Calculated properties

formula, symmetry, method, result, measured
ordered Sn0.5Ge0.2Si0.3, R3m, AM05, mean atomic volume 28 Å^3/atom, -
Hg3SSe2, Cc, LDA, enthalpy of formation -0.2 eV per atom, -
Cu2As (copper arsenide), Fm-3m, r2SCAN, ρ(300 K) 12 uOhm cm, -
β-cristobalite SiO2, I-42d, r2SCAN, theoretical density 2.212 g/cm^3; average nearest-neighbor distance 1.613 Å; lattice constant a 4.962 Å; lattice parameter c 7.325 Å; average O-site bond length (2 nearest neighbors) 1.613 Å, "a = 5.07, c = 7.17 Å (β-cristobalite); SiO2 (hexagonal quartz-like): density 2.65 g/cm³"